Computed values

## gaseous Ru(EtCp)2, name: bis(ethylcyclopentadienyl)ruthenium
G0W0@ωB97X-D3(BJ)//ωB97X-D3(BJ) results
remark: not checked against measurements
binding energy of the occupied level numbered 1 from the HOMO, degenerate sets counted once: 7.2 eV
binding energy of the occupied level numbered 2 from the HOMO, degenerate sets counted once: 8.1 eV
binding energy of the occupied level numbered 3 from the HOMO, degenerate sets counted once: 8.5 eV
binding energy of the occupied level numbered 4 from the HOMO, degenerate sets counted once: 9.7 eV
binding energy of the occupied level numbered 5 from the HOMO, degenerate sets counted once: 9.9 eV
binding energy of the occupied level numbered 6 from the HOMO, degenerate sets counted once: 11.9 eV

## gaseous GeF(OH)2, name: fluorodihydroxogermanium
G0W0@ωB97X-D3(BJ)//ωB97X-D3(BJ) results
remark: not checked against measurements
binding energy of the occupied level numbered 1 from the HOMO, degenerate sets counted once: 9.8 eV
binding energy of the occupied level numbered 2 from the HOMO, degenerate sets counted once: 12.3 eV
binding energy of the occupied level numbered 3 from the HOMO, degenerate sets counted once: 12.6 eV
binding energy of the occupied level numbered 4 from the HOMO, degenerate sets counted once: 13.1 eV
binding energy of the occupied level numbered 5 from the HOMO, degenerate sets counted once: 13.3 eV
binding energy of the occupied level numbered 6 from the HOMO, degenerate sets counted once: 13.8 eV

## gaseous SiMeF2, name: difluoro(methyl)silicon
G0W0@ωB97X-D3(BJ)//ωB97X-D3(BJ) results
remark: not checked against measurements
binding energy of the occupied level numbered 1 from the HOMO, degenerate sets counted once: 9.2 eV
binding energy of the occupied level numbered 2 from the HOMO, degenerate sets counted once: 13.1 eV
binding energy of the occupied level numbered 3 from the HOMO, degenerate sets counted once: 13.7 eV
binding energy of the occupied level numbered 4 from the HOMO, degenerate sets counted once: 14.9 eV
binding energy of the occupied level numbered 5 from the HOMO, degenerate sets counted once: 15.0 eV
binding energy of the occupied level numbered 6 from the HOMO, degenerate sets counted once: 15.5 eV

## gaseous HfOBr2, name: dibromooxohafnium
G0W0@ωB97X-D3(BJ)//ωB97X-D3(BJ) results
remark: not checked against measurements
binding energy of the occupied level numbered 1 from the HOMO, degenerate sets counted once: 11.0 eV
binding energy of the occupied level numbered 2 from the HOMO, degenerate sets counted once: 11.4 eV
binding energy of the occupied level numbered 3 from the HOMO, degenerate sets counted once: 11.7 eV
binding energy of the occupied level numbered 4 from the HOMO, degenerate sets counted once: 12.1 eV
binding energy of the occupied level numbered 5 from the HOMO, degenerate sets counted once: 12.6 eV
binding energy of the occupied level numbered 6 from the HOMO, degenerate sets counted once: 13.0 eV

## gaseous PtMe2, name: dimethylplatinum
G0W0@ωB97X-D3(BJ)//ωB97X-D3(BJ) results
remark: not checked against measurements
binding energy of the occupied level numbered 1 from the HOMO, degenerate sets counted once: 8.3 eV
binding energy of the occupied level numbered 2 from the HOMO, degenerate sets counted once: 8.9 eV
binding energy of the occupied level numbered 3 from the HOMO, degenerate sets counted once: 9.2 eV
binding energy of the occupied level numbered 4 from the HOMO, degenerate sets counted once: 11.7 eV
binding energy of the occupied level numbered 5 from the HOMO, degenerate sets counted once: 12.0 eV
binding energy of the occupied level numbered 6 from the HOMO, degenerate sets counted once: 14.1 eV

## gaseous 1,4-C6H4F2, name: 1,4-difluorobenzene
G0W0@ωB97X-D3(BJ)//ωB97X-D3(BJ) results
binding energy of the occupied level numbered 1 from the HOMO, degenerate sets counted once: 9.3 eV
binding energy of the occupied level numbered 2 from the HOMO, degenerate sets counted once: 10.1 eV
binding energy of the occupied level numbered 3 from the HOMO, degenerate sets counted once: 12.9 eV
binding energy of the occupied level numbered 4 from the HOMO, degenerate sets counted once: 14.0 eV
binding energy of the occupied level numbered 5 from the HOMO, degenerate sets counted once: 14.8 eV
binding energy of the occupied level numbered 6 from the HOMO, degenerate sets counted once: 15.5 eV

## gaseous OsOCl3, name: trichlorooxoosmium
G0W0@ωB97X-D3(BJ)//ωB97X-D3(BJ) results
remark: not checked against measurements
binding energy of the occupied level numbered 1 from the HOMO, degenerate sets counted once: 9.4 eV
binding energy of the occupied level numbered 2 from the HOMO, degenerate sets counted once: 9.7 eV
binding energy of the occupied level numbered 3 from the HOMO, degenerate sets counted once: 11.8 eV
binding energy of the occupied level numbered 4 from the HOMO, degenerate sets counted once: 12.0 eV
binding energy of the occupied level numbered 5 from the HOMO, degenerate sets counted once: 12.4 eV
binding energy of the occupied level numbered 6 from the HOMO, degenerate sets counted once: 13.0 eV

## gaseous ZrH2F, name: fluorodihydridozirconium
G0W0@ωB97X-D3(BJ)//ωB97X-D3(BJ) results
remark: not checked against measurements
binding energy of the occupied level numbered 1 from the HOMO, degenerate sets counted once: 7.8 eV
binding energy of the occupied level numbered 2 from the HOMO, degenerate sets counted once: 10.5 eV
binding energy of the occupied level numbered 3 from the HOMO, degenerate sets counted once: 11.3 eV
binding energy of the occupied level numbered 4 from the HOMO, degenerate sets counted once: 15.2 eV
binding energy of the occupied level numbered 5 from the HOMO, degenerate sets counted once: 15.6 eV
binding energy of the occupied level numbered 6 from the HOMO, degenerate sets counted once: 34.7 eV

## gaseous AlMe3(py), name: trimethyl(pyridine)aluminium
G0W0@ωB97X-D3(BJ)//ωB97X-D3(BJ) results
binding energy of the occupied level numbered 1 from the HOMO, degenerate sets counted once: 9.0 eV

## gaseous SiH(SH), name: hydrido(sulfanyl)silicon
G0W0@ωB97X-D3(BJ)//ωB97X-D3(BJ) results
binding energy of the occupied level numbered 1 from the HOMO, degenerate sets counted once: 9.3 eV
binding energy of the occupied level numbered 2 from the HOMO, degenerate sets counted once: 10.7 eV
binding energy of the occupied level numbered 3 from the HOMO, degenerate sets counted once: 12.1 eV
binding energy of the occupied level numbered 4 from the HOMO, degenerate sets counted once: 13.8 eV
binding energy of the occupied level numbered 5 from the HOMO, degenerate sets counted once: 16.8 eV

## gaseous LiF, name: lithium fluoride
G0W0@ωB97X-D3(BJ)//ωB97X-D3(BJ) results
binding energy of the occupied level numbered 1 from the HOMO, degenerate sets counted once: 11.3 eV

## gaseous IrCl(CO)3, name: tricarbonylchloroiridium
G0W0@ωB97X-D3(BJ)//ωB97X-D3(BJ) results
remark: not checked against measurements
binding energy of the occupied level numbered 1 from the HOMO, degenerate sets counted once: 9.1 eV
binding energy of the occupied level numbered 2 from the HOMO, degenerate sets counted once: 9.4 eV
binding energy of the occupied level numbered 3 from the HOMO, degenerate sets counted once: 10.0 eV
binding energy of the occupied level numbered 4 from the HOMO, degenerate sets counted once: 10.4 eV
binding energy of the occupied level numbered 5 from the HOMO, degenerate sets counted once: 11.5 eV
binding energy of the occupied level numbered 6 from the HOMO, degenerate sets counted once: 12.0 eV

## gaseous InCl3(PH3), name: trichloro(phosphine)indium
G0W0@ωB97X-D3(BJ)//ωB97X-D3(BJ) results
binding energy of the occupied level numbered 1 from the HOMO, degenerate sets counted once: 11.3 eV